DFT results

Cu on B's site in BN (space group F-43m) (charge +1, spin 3/2, about Td symmetry) was studied in hybrid DFT (HSE06), where its total spin-up minus spin-down population of the B atoms equals 0.00 electrons, its total spin-up minus spin-down population of the Cu atoms equals 0.84 electrons and its total spin-up minus spin-down population of the N atoms equals 2.16 electrons.